{"compound": "YHf4N6", "space_group": "Cmcm", "method": "r2SCAN meta-GGA", "shear modulus [GPa]": 141, "Young's modulus [GPa]": 350}
{"compound": "Hg4CdSe5", "space_group": "I-4m2", "method": "DFT (PBEsol)", "shear modulus [GPa]": 15, "Young's modulus [GPa]": 40}
{"compound": "Sc2Mg2Zr", "space_group": "I4/mmm", "method": "r2SCAN meta-GGA", "shear modulus [GPa]": 36, "Young's modulus [GPa]": 89}
{"compound": "Ba2HfO4", "space_group": "Pbam", "method": "r2SCAN meta-GGA", "shear modulus [GPa]": 45, "Young's modulus [GPa]": 117}
{"compound": "Sc3CO2", "space_group": "Immm", "method": "r2SCAN+rVV10", "shear modulus [GPa]": 141, "Young's modulus [GPa]": 337}
{"compound": "CdZn2Se3", "space_group": "Cmc21", "method": "r2SCAN+rVV10", "shear modulus [GPa]": 23, "Young's modulus [GPa]": 61}
{"compound": "Hf2TcPd", "space_group": "Fm-3m", "method": "r2SCAN+rVV10", "shear modulus [GPa]": 70, "Young's modulus [GPa]": 186}
{"compound": "Ni2Te3O8", "space_group": "C2/c", "method": "r2SCAN meta-GGA", "shear modulus [GPa]": 39, "Young's modulus [GPa]": 95}
{"compound": "BaSrCuSi", "space_group": "Amm2", "method": "r2SCAN meta-GGA", "shear modulus [GPa]": 16, "Young's modulus [GPa]": 40}
{"compound": "Hf4TaN4", "space_group": "I4/m", "method": "DFT-LDA", "shear modulus [GPa]": 161, "Young's modulus [GPa]": 404}
{"compound": "Sr7W4O19", "space_group": "C2/m", "method": "r2SCAN meta-GGA", "shear modulus [GPa]": 52, "Young's modulus [GPa]": 135}
{"compound": "Na4MnO4", "space_group": "P-1", "method": "r2SCAN+U", "shear modulus [GPa]": 29, "Young's modulus [GPa]": 74}
{"compound": "Zr8Pd3Ag", "space_group": "P4/mmm", "method": "r2SCAN meta-GGA", "shear modulus [GPa]": 49, "Young's modulus [GPa]": 129}
{"compound": "Cu6ZnGe", "space_group": "P4/mmm", "method": "r2SCAN+rVV10", "shear modulus [GPa]": 48, "Young's modulus [GPa]": 131}
{"compound": "Nd3Pt2", "space_group": "R-3", "method": "r2SCAN+rVV10", "shear modulus [GPa]": 13, "Young's modulus [GPa]": 38}
{"compound": "BiCuS", "space_group": "Pnma", "method": "r2SCAN+rVV10", "shear modulus [GPa]": 12, "Young's modulus [GPa]": 35}
{"compound": "ZnCo3Fe8O16", "space_group": "P-4m2", "method": "r2SCAN meta-GGA", "shear modulus [GPa]": 69, "Young's modulus [GPa]": 184}
{"compound": "B20-type manganese monogermanide", "method": "r2SCAN meta-GGA", "shear modulus [GPa]": 57, "Young's modulus [GPa]": 138}
{"compound": "FeGa8Sn7F40", "space_group": "C2", "method": "r2SCAN meta-GGA", "shear modulus [GPa]": 19, "Young's modulus [GPa]": 45}
{"compound": "Y6Ni2Cu", "space_group": "Immm", "method": "DFT (PBEsol)", "shear modulus [GPa]": 25, "Young's modulus [GPa]": 65}
{"compound": "praseodymium disilicide", "space_group": "I41/amd", "method": "r2SCAN meta-GGA", "shear modulus [GPa]": 34, "Young's modulus [GPa]": 90}
{"compound": "Cu2Al2Te3S", "space_group": "C2", "method": "r2SCAN+rVV10", "shear modulus [GPa]": 29, "Young's modulus [GPa]": 77}
{"compound": "CaPdCd2", "space_group": "Pnma", "method": "r2SCAN meta-GGA", "shear modulus [GPa]": 22, "Young's modulus [GPa]": 60}
{"compound": "SrCuBi", "space_group": "P63/mmc", "method": "DFT (PBEsol)", "shear modulus [GPa]": 31, "Young's modulus [GPa]": 76}
{"compound": "potassium chromite", "space_group": "P63/mmc", "method": "r2SCAN+rVV10", "shear modulus [GPa]": 81, "Young's modulus [GPa]": 202}
{"compound": "BaCuS3", "space_group": "P21/c", "method": "r2SCAN meta-GGA", "shear modulus [GPa]": 21, "Young's modulus [GPa]": 54}
{"compound": "Ti4BeN2", "space_group": "Cmcm", "method": "r2SCAN meta-GGA", "shear modulus [GPa]": 141, "Young's modulus [GPa]": 342}
{"compound": "MoTe2", "space_group": "P21/m", "method": "r2SCAN+rVV10", "shear modulus [GPa]": 17, "Young's modulus [GPa]": 45}
{"compound": "Sr2SmSbO6", "space_group": "P21/c", "method": "r2SCAN meta-GGA", "shear modulus [GPa]": 72, "Young's modulus [GPa]": 184}
{"compound": "1T-hafnium disulphide", "space_group": "P-3m1", "method": "r2SCAN+rVV10", "shear modulus [GPa]": 27, "Young's modulus [GPa]": 66}
{"compound": "SrCu6Si2", "space_group": "P4/mmm", "method": "r2SCAN meta-GGA", "shear modulus [GPa]": 56, "Young's modulus [GPa]": 142}
{"compound": "Li3BaGe2", "space_group": "C2/m", "method": "r2SCAN meta-GGA", "shear modulus [GPa]": 18, "Young's modulus [GPa]": 45}